DFT results

Within r2SCAN+SOC, the neutral point defect Kr_i in InCa6O8 [Fm-3m] (30-atom cell) is found to have a DOS within ~0.4 eV of E_F of 0.310 states/eV per atom.

Within PBEsol, the (100) surface of Pd4Sn [Fdd2] (9.6 Å film) (remark: doubtful: the cells may differ in a second way, such as a distortion that only some of them made, so their differences needn't come from the stated change) is found to have a surface energy γ of 1.2 J/m^2.

Within optPBE-vdW, Cr substituting for Bi (6-fold site) in laitakarite (Bi4Se3) [R-3m] (1 in 16) (remark: doubtful: the moment doesn't fit the electron count, so bands are partly filled on this k-mesh) is found to have a M_tot per cell of 3.439 μB and a largest atomic spin magnetic moment of 3.246 μB.

A (110) film of MgAgBi (about 12 Å thick) was studied in optB88-vdW, where its DOS within ~0.2 eV of E_F equals 0.218 states/eV per atom.

The (001) surface of Pd2In [Pnma] (4.1 Å film) was studied in HSE06, where its calculated bandgap equals 0.0 eV.

Al3Sc4YN8 [R3m] was studied in LDA (remark: doubtful: it includes the strain energy of another functional's geometry), where its E_form equals -2.0 eV per atom.

Within HSE03, the (0001) CoMgO3 surface [R-3] (13.5 Å film) is found to have an EA of 7.6 eV.

Within PBEsol, Al2CuCo2 [I4/mmm] is found to have a single-crystal elastic constant C13 of 142.9 GPa, a single-crystal elastic constant C33 of 177.6 GPa, a single-crystal elastic constant C44 of 130.5 GPa, a largest atomic spin magnetic moment of 1.231 μB, a Poisson's ratio ν_H in the Hill approximation of 0.306 and a polycrystalline longitudinal sound velocity of 6.187 km/s.

Within r2SCAN-L, the point defect Sn_Al in Al3RhSc3Si2 [P-62m] (1 in 9) (remark: doubtful: it includes the strain energy of another functional's geometry) is found to have a substitutional energy of 1.2 eV.

Within PBEsol, As substituting for Pd (4-fold site) in Pd2Si [P31m] (1 in 18) is found to have a substitutional energy of 3.1 eV.

The neutral point defect V_Sn in SnNi2Ti2 [P4_2/mnm] (40-atom cell) was studied in HSE12s, where its DOS within ~0.4 eV of E_F equals 0.460 states/eV per atom.

Within PBEsol, Ba substituting for Cs in Cs2KMoF6 [Fm-3m] (1 in 6) is found to have a M_tot per cell of 8 μB and a largest atomic spin magnetic moment of 1.874 μB.

the (010) orthorhombic Cr2B surface (7.3 Å film) was studied in PET-OMat-S (machine-learned potential), where its surface energy γ equals 3.5 J/m^2.

Within PBEsol, the (100) surface of Co2WSi2 [I4/mmm] (7.0 Å film) is found to have a surface energy γ of 2.6 J/m^2.

Within r²SCAN, the point defect Mg_Mn in tau-AlMn [P4/mmm] (1 in 16) is found to have a DOS within ~0.4 eV of E_F of 0.529 states/eV per atom, a spin polarization ratio near the Fermi energy of -34.03 %, a M_tot per cell of 41.15 μB and a largest atomic spin magnetic moment of 3.095 μB.

Within r²SCAN, the (001) Bi2O2Se surface [C2/c] (11.5 Å film) is found to have an ionization potential of 6.3 eV. When Bi2O2Se (I4/mmm) is measured, the ionisation energy is 5.1 eV (n-type, valence band level).

Within r²SCAN, the (100) AlZn2SrSi surface [I4mm] (4.2 Å film) is found to have an E_vac − E_F of 3.4 eV.

the (11-20) In3AuCo surface [P3m1] (6.7 Å film) was studied in HISS, where its calculated bandgap equals 0.0 eV.

Within HSE06, HfPo [P63/mmc] (remark: doubtful: it includes the strain energy of another functional's geometry) is found to have an E_form of -0.2 eV per atom.

the (001) Zr4YN4 surface [I4/m] (4.5 Å film) was studied in HISS (remark: doubtful: it includes the strain energy of another functional's geometry), where its surface energy γ equals 1.6 J/m^2.

Within LDA, a neutral Li vacancy (site 5 of 5) in Li8TeSe3O16 [P2] (28-atom cell) is found to have a M_tot per cell of 1 μB.

The point defect N_Se (site 2 of 4) in BiSb3Se4Te2 [Cm] (1 in 12) was studied in rVV10, where its length of lattice vector a equals 7.305 Å, its cell length b equals 4.171 Å, its length of lattice vector c equals 19.71 Å, its average of the 3 shortest interatomic distances from the doping site equals 2.178 Å and its change in average atomic volume equals -2.372 %.

The (11-20) surface of hexagonal Gd2O3 [P-3m1] (3.7 Å film) was studied in EV93, where its largest atomic spin magnetic moment equals 6.746 μB.

the (100) NiNbTa surface [Fddd] (6.3 Å film) was studied in PBEsol, where its calculated bandgap equals 0.0 eV.